[r2SCAN+rVV10] amorphous phase of Al₂SiO₅, reaction Al-O + HBr → Al-Br + H-O of one molecule with one Al-O bond, a single typical 1.81 Å bond between the attacked Al (bound to 4 O) and the leaving O (bound to 3 Al, angles to the bond 110° and 115°) (remark: barely checked against measurements; a learned potential made the glass; other bonds change too; probably about 0.2 eV too low, to judge by coupled cluster on molecules; the search is unsure in glasses with a metal; the attacked bond doesn't fully break): transition state energy ETS (referenced to the free gas and pristine glass) = 3.02 eV, reaction barrier measured from the molecule's most stable state beside the bond = 1.18 eV
[r2SCAN on r2SCAN+rVV10 geometries] amorphous phase of In₂O₃, reaction In-O + H2 → In-H + H-O of one molecule with one In-O bond, one In–O bond (2.13 Å, chosen for a low saddle-point energy), In under attack 5-fold coordinated by O, leaving O 4-fold by In at 102°, 112° and 141° to the bond (remark: barely checked against measurements; a learned potential made the glass; other bonds change too; probably about 0.2 eV too low, to judge by coupled cluster on molecules; the search is unsure in glasses with a metal; reducing the cations instead may be far more favourable; includes a lasting rearrangement of the glass): transition state energy ETS (referenced to the free gas and pristine glass) = 0.95 eV